First-principles data

4H-silicon carbide, interstitial H atom paired with a Be-on-Si substitution, ground-state configuration in each charge state by DD-r²SCAN (remark: not checked against measurements) => algebraically smallest eigenvalue of P_ij, the elastic dipole tensor, in the -1 charge state with E_F at the valence-band edge (positive if the crystal expands) -0.5 eV, middle principal elastic dipole moment at charge -1, Fermi level at VBM (sign convention: positive expands the crystal) -0.5 eV, highest elastic dipole principal value for the defect with charge -1, Fermi level at the top of the valence band (expansion positive) 13.6 eV
Al(N(CH3)2)3 adsorbed on Al/Ni-terminated NiAl(110) precovered with 6.1 Cl per nm², supercell area of 1.64 nm² by rev-vdW-DF2 (remark: the search may have missed a lower arrangement of the layer) => adsorbate net charge from Bader charge analysis -0.17 e, adsorption-induced work function shift Δφ -0.68 eV, highest-frequency harmonic mode of the adsorbate 3049 cm-1
otherwise clean GaAs(111)A-2×2, reaction H2(g) + Cl* → H* + HCl(g) (exchange with a surface group; the molecule's H atom bonds to the surface group's Cl atom, and the rest of the molecule stays on the surface) at a surface Ga atom, a neighbouring As bears H, 1.66 nm² cell by transition-state theory on rev-vdW-DF2//r²SCAN+rVV10 (remark: not checked against measurements; the products lie above the transition state; this method's largest rise lies between other states) => log₁₀ of the rate of crossing the barrier from the gas, per free site, in s⁻¹, at p = 1 Torr and T = 400 °C -0.1, log₁₀ of the rate of crossing the barrier from the gas, per free site, in s⁻¹, at p = 1 Torr and T = 550 °C 1.0, log₁₀ of the rate of crossing the barrier from the gas, per free site, in s⁻¹, at p = 1 Torr and T = 700 °C 1.7
S-doped InSb (F-43m, 4.5×10²⁰ cm⁻³, 3.12% of Sb sites substituted), periodic doping, neutral charge state, lattice vectors held at pristine r2SCAN+rVV10 values, SOC off by LAK on r²SCAN geometries (remark: the same calculation in HSE06 missed its lab check; the sampled k-points may miss some valleys) => increase in the optical gap ΔE_g,opt (undoped host, equal electron density in jellium) 0.930 eV, electron effective mass from the plasma frequency (undoped host in jellium, same n) 0.185 mₑ, unscreened ħω_p (undoped host, same electron count, jellium background) 1.83 eV
aminated m-HfO2(001) with 3.8 bridging NH2/nm² and 3.8 bridging OH/nm², surface N atom (bonded to 2 H and Hf, and to N of the adsorbate; 1.1 Å above the adsorbate-free surface's top heavy atom) beside reacted NF3 (split into F2N (on N) and F (on Hf)), surface coverage 0.95 nm⁻² by PBEsol ΔSCF on r²SCAN+rVV10 geometries (remark: its lab check passed, but had no case like this; the surface is metastable, as it has a lower form; other products may be lower) => N 1s BE (vs. E_vac of the adsorbate-free surface, one-point calibration to experiment) 406.07 eV
amorphous ternary oxide containing gallium and zinc in a mole ratio of 1 to 5, O atom (bonded to 4 Zn; 2.23 Å from the defect) at an O vacancy holding two H (charge +2; as one H on metal and a hydroxyl; the missing O was bonded to 4 Zn; nearest metals Zn at 1.9 Å, Zn at 1.9 Å, Zn at 2.3 Å, Zn at 2.9 Å and Zn at 3.1 Å) by r2SCAN (remark: such values missed their lab check; a learned potential made the glass) => C_Q (e²qQ/h) of ¹⁷O -2.62 MHz, quadrupolar asymmetry 0.74
Ga vacancy near the SiO2 interface on both polar faces of Al0.25Ga0.75N, d = 5.8 Å from interface 1 on the Al0.25Ga0.75N side, metal-polar Al0.25Ga0.75N (0001) contacting SiO2, 4×N coordination by HISS (remark: one site in one model; the defect moves or rebonds away from this site; includes a wider rearrangement of the stack; not converged with the cell's size; an unsure charge correction; the same calculation in HSE06 missed its lab check) => effective U for charge state +3 0.97 eV
reaction Rh(EtCp)(chd)* → Rh(chd)* + (EtCp)* on Rh(211) precovered with 11.2 H per nm², 1.78 nm² cell, chd: 1,3-cyclohexadiene by harmonic transition-state theory on RPBE//rev-vdW-DF2 (remark: the saddle has no imaginary mode on a rigid slab; an earlier saddle may be higher; may be too fast, as any rise to the separated fragments isn't counted) => log10 γ (reaction probability per gas-phase collision with the surface, no blocking by the layer, 300 °C) -12.2
otherwise H-terminated Ge(001)-(2×1), reaction CH2CH(CH3)2* → H* + CH2C(CH3)2(g) (β-hydride elimination; the group's β H atom goes to the Ge atom that bore the alkyl) at the two atoms of one dimer (Ge-CH2CH(CH3)2 and Ge-H), 2.56 nm² supercell by rev-vdW-DF2//r²SCAN+rVV10 (remark: not checked against measurements) => reaction energy with products at infinite separation 1.27 eV, reaction energy to the adsorbed products, before desorption 1.04 eV, energy of desorption of the gaseous product 0.23 eV
the aqueous cleavage of the Sc-O bond of Sc(OH)2(H2O)-OSi(OH)3 (a cluster model of a silicate of Sc) by HF with H3O⁺, 3 further explicit waters, etchant at 1 mol/L, its parts already together, a path on which the metal first binds the new group by PBE0-D3(BJ)/SMD//B3LYP-D4 (remark: this method missed its lab check; the change with temperature is unreliable; the metal has fewer neighbors than in many solids, so may react far more easily than its film; the metal may hold too few waters; ωB97M-V's barriers on metals are below measured ones; forms with a further bridge, which can be much lower, were left out) => common logarithm of the transition-state theory (TST) rate per bond per second with 1 molar pre-associated etchant at 80 °C 4.8
amorphous ternary oxide containing gallium and zinc in a mole ratio of 5 to 1, Ga atom (bonded to 5 O; 3.96 Å from the defect) at an O vacancy (charge 0; the missing O was bonded to 3 Ga; nearest metals Ga at 1.2 Å, Ga at 1.7 Å, Ga at 2.6 Å, Ga at 3.1 Å and Ga at 3.1 Å) by r2SCAN (remark: such values missed their lab check; a learned potential made the glass; includes a lasting rearrangement of the glass) => ⁷¹Ga QCC (C_Q) -18.6 MHz, quadrupolar asymmetry 0.82
diffusion of molybdenum in bulk iridium by RPBE (remark: the same calculation in r2SCAN missed its lab check) => Q (formation + migration) 4.38 eV
clean β-Ga2O3(010) surface, O atom (in O2; bonded to O, and to Ga of the surface; accepting an H bond from O; one of 2 alike) of reacted H2O2 (split into O2 (on Ga) and 2 × H (on O)), surface coverage 0.73 nm⁻² by r²SCAN ΔSCF on r²SCAN+rVV10 geometries (remark: its lab check passed, but had no case like this; the surface is metastable, as it has a lower form; other products may be lower; less sure, as electrons probably drifted into a level that the hole pulls down) => O 1s BE (vs. E_vac of the adsorbate-free surface, one-point calibration to experiment) 537.58 eV, O 1s CLS relative to the substrate component 1.24 eV, core-hole screening contribution to the O 1s BE shift relative to the substrate signal 0.32 eV
bare GaN(10-10), Hf atom (bonded to 4 Cl, and to 2 N of the surface) of intact adsorbed HfCl4, coverage 1.01 per nm² by r²SCAN+rVV10 => minimum bond distance r_min(Hf–Cl) 2.58 Å, maximum Hf–Cl bond length 2.64 Å, Hf(adsorbate)-N(surface) bond distance 2.10 Å, height z (z = 0 at the top heavy atom of the adsorbate-free surface) 1.5 Å
O vacancy with 2 added H atoms near the amorphous HfO2/amorphous SiO2 interface, 1.2 Å from interface 1 on the amorphous HfO2 side by HSE06 (remark: one site in one model; not checked against measurements) => dissociation energy into 2 separate interstitial H atoms 3.8 Å into amorphous HfO2 (positive if bound), Fermi level at the conduction band minimum of amorphous HfO2 -1.21 eV
Mo2C [Pbcn], ζ-Fe2N-type structure, axes a < c < b, in tension along [100], other stresses relaxed by r2SCAN => min. phonon freq. (12.5% tensile strain, small-supercell q-points, excl. Γ acoustic modes, imaginary if < 0) 2.39 THz
Ga_As near the Al2O3/In0.5Ga0.5As(110) interface, 3.1 Å from interface 1 toward the In0.5Ga0.5As bulk, top (110) In0.5Ga0.5As/Al2O3 boundary, bonds to 2 Ga + 2 In by HSE06 (remark: one site in one model; one charge is only metastable; this method missed its lab check) => +2/0 trap level above the In0.5Ga0.5As valence band edge -0.01 eV, thermodynamic transition level (+2/0), energy below the conduction band edge of In0.5Ga0.5As 0.53 eV, (+2/0) charge transition level above the a-Al2O3 VBM 4.07 eV, E_C − E_t (+2/0, a-Al2O3) 1.37 eV, +1/0 trap level above the In0.5Ga0.5As valence band edge -0.08 eV, thermodynamic transition level (+1/0), energy below the conduction band edge of In0.5Ga0.5As 0.60 eV
ScH2Cl + SiH4 → ScH3 + SiH3Cl (gas-phase ligand exchange) by r²SCAN-D4//ωB97X-D3(BJ) (remark: not checked against measurements) => reaction enthalpy ΔH_r (298 K) 151.2 kJ mol⁻¹
Ta2N [P-31m], P trapped at a vacancy of Ta, P next to 5 Ta and 1 N, host N displaced off the lattice sites, including the vacancy's formation, P taken from PH3 with release of H2, removed Ta referred to the pure element by r²SCAN+rVV10 on rescaled r²SCAN geometries (remark: not checked against measurements) => solution energy without ZPE correction 2.36 eV, zero-point-corrected dissolution energy (zero-point term from r²SCAN) 2.19 eV
H-decorated C_Si near the interface of SiO2 on 4H-SiC(11-20), 0.9 Å into the 4H-SiC from interface 1 by TASK (remark: one site in one model; a metastable level in HSE06; its depth differs with its charge; the same calculation in HSE06 missed its lab check) => (+1/0) charge transition level above the VBM of 4H-SiC 1.16 eV, (0/-1) charge transition level above the VBM of 4H-SiC 1.15 eV
aqueous reaction SiF3-NHSi(NH2)3 + OH⁻ (Si–N scission, SiN_x cluster model), with 3 extra explicit water molecules and 1 M etchant, via an associative route by ωB97M-V/SMD//B3LYP-D4 (remark: this method missed its lab check) => ΔE_el(separated reactants → reactant complex) -56.8 kJ mol⁻¹, E_elec rel. to isolated reactants (TS1, Si-O formation/H transfer) -36.4 kJ mol⁻¹, electronic energy of INT1 (adduct) relative to the isolated reactants -145.4 kJ mol⁻¹, electronic energy of TS2 (H transfer) relative to the separated reactants -76.6 kJ mol⁻¹, electronic energy of the second intermediate (adduct) relative to the isolated reactants -98.3 kJ mol⁻¹, electronic energy of TS3 (H transfer) relative to the separated reactants -90.9 kJ mol⁻¹
hydroxylated α-Al2O3 (0001) with a bridging OH density of 15.3 nm⁻², reaction O-Ti(OiPr)3* + H2O → O-Ti(OH)(OiPr)2* + iPrOH (co-reactant's ligand exchange; following O-H* + Ti(OiPr)4 → O-Ti(OiPr)3* + iPrOH; the grafted Ti is bonded to one O and two OH of the surface), cell area 1.37 nm² by transition-state theory on HSE06-D3(BJ)//r²SCAN+rVV10 (remark: r2SCAN+rVV10 missed its lab check on barriers) => base-10 logarithm of the forward reaction rate (s⁻¹ per vacant site) for the gaseous reactant at 1 Torr and 100 °C -5.0, base-10 logarithm of the forward reaction rate (s⁻¹ per vacant site) for the gaseous reactant at 1 Torr and 200 °C -3.6, base-10 logarithm of the forward reaction rate (s⁻¹ per vacant site) for the gaseous reactant at 1 Torr and 300 °C -2.7, base-10 logarithm of the forward reaction rate (s⁻¹ per vacant site) for the gaseous reactant at 1 Torr and 400 °C -2.0, common logarithm of the rate coefficient in s⁻¹ for reaction from the adsorbed state at T = 100 °C -2.9, common logarithm of the rate coefficient in s⁻¹ for reaction from the adsorbed state at T = 200 °C 0.3
gas-phase oxygen transfer TaHCp2 + N2O → TaH(O)Cp2 + N2 by transition-state theory with Eckart tunneling on ωB97M-V//ωB97X-D3(BJ) (remark: this method missed its lab check on rates; needs a change of spin, so may be far slower; another path, which needs no crossing of spins, may set the rate; overstated, as the saddle lies below the reactants; strong spin-orbit coupling is left out; a far lower saddle may exist) => log₁₀ k_∞ at 100 °C (singlet PES, k_∞ in cm³ molec⁻¹ s⁻¹) -15.0, log₁₀ k_∞ at 200 °C (singlet PES, k_∞ in cm³ molec⁻¹ s⁻¹) -14.9, log₁₀ k_∞ at 300 °C (singlet PES, k_∞ in cm³ molec⁻¹ s⁻¹) -14.8, log₁₀ k_∞ at 400 °C (singlet PES, k_∞ in cm³ molec⁻¹ s⁻¹) -14.8
zinc blende AlN with Li on 8.33% of the cation sites and Ta on 8.33% of the cation sites, stress-free, one quasi-random Al40Li4Ta4N48 cell by r²SCAN+rVV10 => CN_eff(N) 3.9, mean bond length of nitrogen atoms 1.904 Å